compound & symmetry & functional & remark & enthalpy of formation [eV atom⁻¹] \\
\hline
Y3NiLiCuAl3 & P-62c & r2SCAN meta-GGA & doubtful: it includes the strain energy of another functional's geometry & -0.43 \\
orthorhombic Hf4Zr2FeAs2 & Amm2, orthorhombic & mBEEF & - & -0.63 \\
tetragonal HfTa5Mo4 & P4/mmm, tetragonal & SevenNet-l3i5 (machine-learned potential) & - & -0.17 \\
monoclinic Ni2CuS6 & C2/m, monoclinic & rVV10 & - & -0.30 \\
orthorhombic Ta3TiSi4 & Cmc21, orthorhombic & r2SCAN meta-GGA & - & -0.54 \\
HfZrBi & I4mm & r²SCAN+SOC & doubtful: it includes the strain energy of another functional's geometry & -0.23 \\
orthorhombic Y2GaTe & Cmcm, orthorhombic & PET-OMat-S (machine-learned potential) & - & -1.05 \\
trigonal Fe5Co7 & P3m1, trigonal & DFT (PBEsol) & doubtful & 0.05 \\
rhombohedral YNi4Ga2Al & R-3m, rhombohedral & TM & doubtful: it includes the strain energy of another functional's geometry & -0.52 \\
tetragonal Ti2TaNi & P4/mmm, tetragonal & DFT (PBEsol) & doubtful: it relaxed to a cell whose proportions differ from the given one's by over 8% & -0.18 \\
trigonal Sr5Ta2Sb2O15 & P3m1, trigonal & LAK & doubtful: it includes the strain energy of another functional's geometry & -2.91 \\
orthorhombic Ca2Pd2Ag & Immm, orthorhombic & r2SCAN meta-GGA & - & -0.61 \\